With HISS, we obtain for the (100) surface of Rb3AuSn4 in Pmmn (7.1 Å film) an ionisation energy of 3.34 eV.